{"compound": "VPd₂Ni", "space_group": "P4/mmm, tetragonal", "method": "SevenNet-l3i5 (machine-learned potential)", "elastic constant C44 [GPa]": 66.64, "Poisson's ratio (Hill average)": 0.378, "longitudinal speed of sound in a polycrystal [km/s]": 5.059, "transverse speed of sound in a polycrystal [km/s]": 2.239, "elastic Debye temperature [K]": 311.2}